When the (001) surface of Pd3Ag2Sn in P2/m (6.9 Å film) is calculated with PBEsol, the vacuum work function is 4.70 eV.

We ran HSE06 on the orthorhombic Sc6 Si1 Zn5(010) surface in #65 (14.0 Å film) and found that its vacuum work function is 3.99 eV.

We ran AM05 on the (001) surface of CoNi in Pnma (9.9 Å film) and found that its vacuum work function is 4.06 eV.

We ran MVS on the (100) surface of TaIrNiZn in I-4m2 (3.9 Å film) and found that its vacuum work function is 4.26 eV.

When the orthorhombic S1 Sc3 Se2(100) surface in #71 (7.5 Å film) is calculated with r2SCAN, the vacuum work function is 3.14 eV.

When a (001) film of BaMg2Au (about 13 Å thick (on the ordered crystal's own axes)) is calculated with rev-vdW-DF2, the vacuum work function is 3.34 eV.

We ran SOGGA on the tetragonal Nb1 Ti1(110) surface in #123 (9.7 Å film) and found that its vacuum work function is 4.73 eV.

We ran HSE06 on the tetragonal Au1 Ge1 P2(110) surface in #122 (5.9 Å film) and found that its vacuum work function is 5.17 eV.

We ran PBEsol on the (11-20) surface of Sc2Zr3Zn2 in R3m (11.9 Å film) and found that its vacuum work function is 3.88 eV.

When the (010) surface of TiTaO4 in P2/c (5.6 Å film) is calculated with PBEsol+SOC, the vacuum work function is 3.94 eV.

We ran r2SCAN+SOC on the hexagonal C1 Mo2 Ta1(11-20) surface in #194 (7.5 Å film) and found that its vacuum work function is 3.89 eV.

When a (10-10) film of Y3CuAl5 (about 12 Å thick (on the ordered crystal's own axes), with La for the outermost Y) is calculated with rVV10, the vacuum work function is 3.05 eV.

We ran rMS-RPBEl on a neutral missing Ti atom in a sheet of Hf2 Se6 Ti1 (36-atom cell) and found that its vacuum work function is 6.00 eV.

We ran LDA on a (100) film of Ni5Ge (about 11 Å thick) (remark: doubtful) and found that its vacuum work function is 4.52 eV.

We ran HSE06 on the hexagonal Ag1 Al1 Y1(11-20) surface in #187 (11.4 Å film) (remark: doubtful: the cells may differ in a second way, such as a distortion that only some of them made, so their differences needn't come from the stated change) and found that its vacuum work function is 3.80 eV.

We ran r2SCAN on the (001) surface of Y5Bi4S in I4/m (12.3 Å film) and found that its vacuum work function is 3.53 eV.